{"compound": "W2Ta3", "space_group": "Fmmm", "system": "uniaxial strain ∥ [100]: -3%", "method": "PET-OMAD-S (machine-learned potential)", "cell volume per atom [Å^3/atom]": 16.7}
{"compound": "HfZr5N6", "space_group": "C2/m", "system": "+0.75% biaxial strain parallel to (010)", "method": "PBEsol", "cell volume per atom [Å^3/atom]": 11.8}
{"compound": "Ag3Cu3Al2", "space_group": "R-3m", "method": "EAM (force field)", "cell volume per atom [Å^3/atom]": 15.3}
{"compound": "ordered ScIn0.5Ga0.5O3", "space_group": "R3", "system": "-0.75% biaxial strain parallel to (10-10)", "method": "PBE", "cell volume per atom [Å^3/atom]": 11.7}
{"compound": "NiVFeO4", "space_group": "Cc", "method": "PBE+U", "cell volume per atom [Å^3/atom]": 11.1}
{"compound": "W7Mo", "space_group": "P-4m2", "system": "+1% uniaxial strain along [110]", "method": "PET-MAD-S 1.6 (machine-learned potential)", "cell volume per atom [Å^3/atom]": 16.2}
{"compound": "ordered GaAs0.5Sb0.5", "space_group": "P3m1", "method": "PET-OMat-S+D3(BJ) (machine-learned potential)", "cell volume per atom [Å^3/atom]": 25.9}
{"compound": "TiNbRu2", "space_group": "P4/mmm", "system": "uniaxial strain ∥ [110]: -0.75%", "method": "PBEsol", "cell volume per atom [Å^3/atom]": 14.7}
{"compound": "ZrMoN2", "space_group": "P63/mmc", "system": "under 4 GPa pressure", "method": "PBEsol", "cell volume per atom [Å^3/atom]": 10.7}
{"compound": "Pt3Mg3Sn2", "space_group": "Pmm2", "method": "PBE", "cell volume per atom [Å^3/atom]": 18.2}
{"compound": "InSn", "space_group": "P3m1", "method": "PBE", "cell volume per atom [Å^3/atom]": 27.9}
{"compound": "B20 cobalt monosilicide", "space_group": "P213", "system": "+3.6% biaxial strain parallel to (001)", "method": "PBEsol", "cell volume per atom [Å^3/atom]": 11.0}